DFT results

At the r²SCAN level, tetragonal FeAl (iron monoaluminide) in P4/mmm shows a nearest-neighbour bond length d(Fe–Al) of 2.55 angstrom.

According to r²SCAN, BaAu6Si2 in P4/mmm has a nearest-neighbour bond length d(Au–Si) of 2.37 angstrom and a nearest-neighbour bond length d(Ba–Au) of 3.27 angstrom.

According to r²SCAN, tetragonal InZnHf6 in P4/mmm has a shortest Hf–Hf distance of 3.03 angstrom, a nearest-neighbour bond length d(Hf–Zn) of 3.03 angstrom and a nearest-neighbour bond length d(Hf–In) of 3.08 angstrom.

At the r²SCAN level, orthorhombic Zn2Rh3Nb in Cmmm shows a nearest-neighbour bond length d(Nb–Rh) of 2.58 angstrom and a nearest-neighbour bond length d(Rh–Zn) of 2.60 angstrom.

At the r²SCAN level, cubic In3CoBa in Pm-3m shows a nearest-neighbour bond length d(Co–In) of 2.53 angstrom and a nearest-neighbour bond length d(Ba–In) of 3.57 angstrom.

According to r²SCAN, CsCl-type RhY has a nearest-neighbour bond length d(Y–Rh) of 2.96 angstrom.

According to r2SCAN+rVV10, orthorhombic Bi2HfCs2 in Ibam has a nearest-neighbour bond length d(Hf–Bi) of 2.87 angstrom and a nearest-neighbour bond length d(Cs–Bi) of 3.90 angstrom.

At the r2SCAN+U level, rhombohedral U3NiCs2O12 in R-3m shows a nearest-neighbour bond length d(Ni–O) of 1.86 angstrom, a nearest-neighbour bond length d(U–O) of 1.98 angstrom and a nearest-neighbour bond length d(Cs–O) of 3.25 angstrom.

At the r²SCAN level, rhombohedral SnHo3Na3S8 in R-3m shows a nearest-neighbour bond length d(Sn–S) of 2.60 angstrom, a nearest-neighbour bond length d(Ho–S) of 2.71 angstrom and a nearest-neighbour bond length d(Na–S) of 2.89 angstrom.

At the r2SCAN+rVV10 level, trigonal Rb2FrI3 in P-3m1 shows a nearest-neighbour bond length d(Rb–I) of 3.66 angstrom and a nearest-neighbour bond length d(Fr–I) of 3.88 angstrom.

According to r2SCAN+rVV10, tetragonal Ga5CuTe8 in P-42m has a nearest-neighbour bond length d(Cu–Te) of 2.56 angstrom and a nearest-neighbour bond length d(Ga–Te) of 2.61 angstrom.

According to r²SCAN, hexagonal Sn2GaHf6 in P-62m has a nearest-neighbour bond length d(Hf–Ga) of 2.67 angstrom and a nearest-neighbour bond length d(Hf–Sn) of 2.93 angstrom.